First-principles data

Q: What does HSE06+D3 give for TlCl2Br [Cm]?
A: The average distance between Tl and its 6 nearest neighbours is 2.652 angstrom.